Calculated properties

Crystal; Symmetry; System; Method; Remark; Result
Ca1 P4(010); P2_1/c, No. 14; film 10.3 angstroms in thickness; HISS; -; calculated bandgap energy 1.6 eV
Ge2 Ru2 Yb1; I4/mmm, No. 139; neutral V_{Ge} center, 25-atom host supercell, chemical potentials taken from the elemental phases; GGA-PBEsol; -; defect formation enthalpy ΔHf 3.6 eV
BaAg3Sn; I4mm; (100) surface, 9.9 Å film; r²SCAN; -; DOS within ~0.2 eV of EF 0.573 states/eV per atom
Ag1 Co2 F8 Ga1; Cmmm, No. 65; neutral V_{Co} center, calculated in a cell of 24 atoms; mTASK; not the ground state; calculated energy gap between occupied and unoccupied states 0.000 eV
Ca1 Mg11 Pd1; C2/m, No. 12; neutral V_{Pd} center, 52-atom host supercell, chemical potentials taken from the elemental phases; SevenNet-l3i5 (machine-learned potential); -; defect formation enthalpy ΔHf 2.1 eV
ScAgGa; Immm; -; HSE06; doubtful: it includes the strain energy of another functional's geometry; enthalpy of formation -0.4 eV per atom
Li2BaCaBi2; C2/m; -; HSE06; -; calculated bandgap energy 0.7 eV
Al3 Cu2 Pt3; P4mm, No. 99; neutral H_{i} center, calculated in a cell of 32 atoms; GGA-PBEsol; -; DOS within ~0.4 eV of EF 0.363 states/eV per atom
Cl4 Hg1 K2(010); C2/m, No. 12; film 4.2 angstroms in thickness; GGA-PBEsol; -; surface energy γ 0.1 J/m2
B2CS; I-42d; -; PBE0; -; "calculated largest energy gap near the Fermi level 2.907 eV; calculated energy gap between occupied and unoccupied states 2.907 eV"
C8 Si5 Ta3; Pm, No. 6; Al_{Si} center (site 4 of 5), 1 out of 10; r²SCAN-L; doubtful: it includes the strain energy of another functional's geometry; substitution energy E_sub -1.0 eV
N3 Ta2 W1; P-6m2, No. 187; -; r²SCAN; -; DOS within ~0.4 eV of EF 0.325 states/eV per atom
In3 La3 Rh1 Sn2(10-10); P-62m, No. 189; film 19.9 angstroms in thickness; HSE06; -; E_vac − EF 3.2 eV
Mg3 Ni4 Sc1(110); P4/mmm, No. 123; film 10.9 angstroms in thickness; BLYP; -; E_vac − EF 3.1 eV
Ba2Pd6AlSb; R-3m; (11-20) surface, 13.7 Å film; vdW-DF3-opt2; doubtful: it includes the strain energy of another functional's geometry; surface energy γ 0.9 J/m2
Ge5Si9C2; Pm; Sn substituting for Si (site 4 of 9), 1 in 18; SG4; -; substitution energy E_sub 0.8 eV
Mo1 Pt5; P-62m, No. 189; -; MEAM (force field); -; bulk modulus B0 272 GPa
Ir8Ni; I4/mmm; (100) surface, 8.1 Å film; LDA; -; DOS within ~0.2 eV of EF 1.250 states/eV per atom
Cl2 I1 Rb1 Sn1(110); P-1, No. 2; film 13.8 angstroms in thickness; HSE06; -; valence band maximum below the vacuum level 6.5 eV
Al1 Pt2 Ti1(110); P4/mmm, No. 123; film 4.0 angstroms in thickness; r²SCAN; -; surface energy γ 1.9 J/m2
ordered Si3.5Ge1.5C2; P1, No. 1; neutral V_{C} center (site 2 of 4), calculated in a cell of 28 atoms; HSE06; -; DOS within ~0.4 eV of EF 0.081 states/eV per atom
AgF2; I4/mcm; (101) surface, 6.1 Å film; vdW-DF-cx; -; E_vac − EF 7.2 eV
Br1 Cl2 Rb1; R-3m, No. 166; neutral V_{Rb} center, 48-atom host supercell, chemical potentials taken from the elemental phases; r²SCAN+D3(BJ); doubtful: it includes the strain energy of another functional's geometry; defect formation enthalpy ΔHf 5.5 eV
Br5 Cs1 Mg1 Rb2; Immm, No. 71; Ca_{Rb} center, 1 out of 8; r²SCAN; -; "a-axis length 5.240 Å; lattice parameter b 8.013 Å; length of lattice vector c 16.13 Å; average of the 7 shortest interatomic distances from the doping site 3.080 Å; relative change in mean atomic volume 0.772 %"